Simulation summary

formula  system  method  remark  lower bound on log10 of the ratio of the uptake rate on H-terminated Si to that on SiO2 at 150 °C  lower bound on log10 of the ratio of the uptake rate on H-terminated Si to that on SiO2 at 250 °C  log10 uptake rate ratio (H-terminated Si/SiO2, 150 °C, upper bound)  log10 uptake rate ratio (H-terminated Si/SiO2, 250 °C, upper bound)
Si(100)-(2×1), with one H on each dimer atom versus amorphous SiO2 with 4.1 OH per nm²  initial uptake of tricarbonyl(trimethylenemethane)ruthenium after the inhibitor (dimethylamino)trimethylsilane (100 Pa; a full layer wherever it stays), precursor at 10 Pa  transition-state theory on HSE06-D3(BJ)//r²SCAN+rVV10 (no better than guessing on published processes)  r2SCAN+rVV10 missed its lab check on sticking probabilities; first steps on ideal surfaces, not a film's selectivity; one patch of a glass that a learned potential made; the limits are for a further step that takes 1 s or no time; the reference surface relaxed to a lower form; the slab has a lower form; this approach missed its lab check on selectivity; uptake on H-terminated Si is rough; uptake on SiO2 is rough  19.3  16.1  23.2  20.0